Q: What does r2SCAN's bands fitted to HSE06's (with spin-orbit coupling) give for β-V2O5 (temperature: 900, bands: hse06, carriers: electrons, doping: 19)?
A: The HSE06 band gap of the underlying bands, including spin–orbit coupling is 2.89 eV.

Q: What does r2SCAN's bands fitted to HSE06's (with spin-orbit coupling) give for the barium cadmium lead phosphide BaCdPbP2 [R-3m] (temperature: 600, bands: hse06, carriers: holes, doping: 19)?
A: The HSE06 band gap of the underlying bands, including spin–orbit coupling is 0.37 eV.

Task: estimate the r2SCAN's bands fitted to HSE06's (with spin-orbit coupling) result for the lead tin telluride PbSn2Te3 [Cmc21] (temperature: 600, bands: hse06, carriers: holes, doping: 19).
Answer: HSE06 band gap of the underlying bands, including spin–orbit coupling 0.42 eV

Q: What does r2SCAN's bands fitted to HSE06's (with spin-orbit coupling) give for the bismuth rhodium selenide BiRhSe [Pbca] (temperature: 600, bands: hse06, carriers: electrons, doping: 19)?
A: The HSE06 band gap of the underlying bands, including spin–orbit coupling is 0.58 eV.

Q: What does r2SCAN's bands fitted to HSE06's (with spin-orbit coupling) give for chalcopyrite AgGaTe2 (temperature: 600, bands: hse06, carriers: holes, doping: 19)?
A: The HSE06 band gap of the underlying bands, including spin–orbit coupling is 1.00 eV.

Q: What does r2SCAN's bands fitted to HSE06's (with spin-orbit coupling) give for ordered Mg0.75Cd0.25Sb2 [C222] (temperature: 600, bands: hse06, carriers: holes, doping: 19)?
A: The HSE06 band gap of the underlying bands, including spin–orbit coupling is 1.22 eV.

Task: estimate the r2SCAN's bands fitted to HSE06's (with spin-orbit coupling) result for the cesium niobium molybdenum telluride CsNbMoTe4 [Pbcm] (temperature: 600, bands: hse06, carriers: holes, doping: 19).
Answer: HSE06 band gap of the underlying bands, including spin–orbit coupling 1.08 eV

Task: estimate the r2SCAN's bands fitted to HSE06's (with spin-orbit coupling) result for the bismuth indium telluride BiInTe [Pnma] (temperature: 600, bands: hse06, carriers: electrons, doping: 19).
Answer: HSE06 band gap of the underlying bands, including spin–orbit coupling 0.25 eV

Task: estimate the r2SCAN's bands fitted to HSE06's (with spin-orbit coupling) result for ordered Mg0.25Hg0.75As4 [P-1].
Answer: HSE06 band gap of the underlying bands, including spin–orbit coupling 0.78 eV

Task: estimate the r2SCAN's bands fitted to HSE06's (with spin-orbit coupling) result for the cesium indium antimonide CsInSb4 [Pnma] (temperature: 300, bands: hse06, carriers: electrons, doping: 19).
Answer: HSE06 band gap of the underlying bands, including spin–orbit coupling 0.60 eV

Task: estimate the r2SCAN's bands fitted to HSE06's (with spin-orbit coupling) result for BiCd2SbI4 [P2/m] (temperature: 600, bands: hse06, carriers: electrons, doping: 19).
Answer: HSE06 band gap of the underlying bands, including spin–orbit coupling 0.52 eV

Task: estimate the r2SCAN's bands fitted to HSE06's (with spin-orbit coupling) result for the barium tin sulfide BaSn5S6 [P21] (temperature: 600, bands: hse06, carriers: holes, doping: 19).
Answer: HSE06 band gap of the underlying bands, including spin–orbit coupling 1.69 eV

Q: What does r2SCAN's bands fitted to HSE06's (with spin-orbit coupling) give for Te5Se [P2/c] (temperature: 300, bands: hse06, carriers: holes, doping: 19)?
A: The HSE06 band gap of the underlying bands, including spin–orbit coupling is 1.08 eV.

Task: estimate the r2SCAN's bands fitted to HSE06's (with spin-orbit coupling) result for the palladium gallium telluride PdGa2Te4 [I4/m] (temperature: 600, bands: hse06, carriers: electrons, doping: 19).
Answer: HSE06 band gap of the underlying bands, including spin–orbit coupling 0.96 eV